Calculated properties

SevenNet-0 (machine-learned potential) run on Y3CoScS7 [P63, #173] finished: frequency of the lowest Γ-point optical mode (negative values denote imaginary frequencies) = 20.23 1/cm
PET-OMat-S (machine-learned potential) run on CaCoFeGe2 [I-4m2, #119] finished: frequency of the lowest Γ-point optical mode (negative values denote imaginary frequencies) = 135.2 1/cm
PET-OMAD-S (machine-learned potential) run on Tl5Br4I [C2/m, #12] finished: frequency of the lowest Γ-point optical mode (negative values denote imaginary frequencies) = 25.77 1/cm
PET-OMAD-S+D3(BJ) (machine-learned potential) run on Ca2Al2Se3Te2 [P-3m1, #164] finished: frequency of the lowest Γ-point optical mode (negative values denote imaginary frequencies) = 33.13 1/cm
SevenNet-0+D3(BJ) (machine-learned potential) run on SrTiAs2O8 [C2/c, #15] finished: frequency of the lowest Γ-point optical mode (negative values denote imaginary frequencies) = 64.76 1/cm
DFT (PBEsol) run on Eu2CuH6 [P-3m1, #164] finished: frequency of the lowest Γ-point optical mode (negative values denote imaginary frequencies) = 112.6 1/cm
SevenNet-l3i5+D3(BJ) (machine-learned potential) run on BeRuSi [I4mm, #107] finished: frequency of the lowest Γ-point optical mode (negative values denote imaginary frequencies) = 258.1 1/cm
PET-OMat-S (machine-learned potential) run on Lu2TeS [R3m, #160] finished: frequency of the lowest Γ-point optical mode (negative values denote imaginary frequencies) = 98.75 1/cm
rVV10 run on C7H10NO5P [P-1] finished: frequency of the lowest Γ-point optical mode (negative values denote imaginary frequencies) = 43.58 1/cm
r2SCAN+rVV10 run on Hf4VS8Te2 [P3m1] finished: frequency of the lowest Γ-point optical mode (negative values denote imaginary frequencies) = -46.82 1/cm
DFT (PBEsol) run on ScCuGa2 [Cmcm, #63] finished: frequency of the lowest Γ-point optical mode (negative values denote imaginary frequencies) = 83.28 1/cm
DFT (PBEsol) run on SrZnSi2O6 [R-3, #148] finished: frequency of the lowest Γ-point optical mode (negative values denote imaginary frequencies) = 97.23 1/cm, mean clamped-ion dielectric constant = 3.107, n∞ (orientational average) = 1.763, ne − no = -0.059
MACE-MPA-0 (machine-learned potential) run on Mn2CoAuSb2 [P-4m2, #115] finished: frequency of the lowest Γ-point optical mode (negative values denote imaginary frequencies) = 76.62 1/cm
DFT-LDA run on Cs2InH5 [P4/mmm, #123] finished: frequency of the lowest Γ-point optical mode (negative values denote imaginary frequencies) = 44.82 1/cm
GAM run on Ga2Al4Sb3As3 [P3m1, #156] finished: frequency of the lowest Γ-point optical mode (negative values denote imaginary frequencies) = 34.81 1/cm
PET-OMat-S (machine-learned potential) run on Mn2Fe3Co2Ni3 [P4/mmm] finished: frequency of the lowest Γ-point optical mode (negative values denote imaginary frequencies) = 69.45 1/cm